Calculated properties

r2SCAN gives orthorhombic Rh5Ge3 (Pbam) an atomic volume of 14 Å^3/atom.
r2SCAN gives orthorhombic Sc4Sb3Se (Cmmm) a bulk modulus B0 of 73 GPa.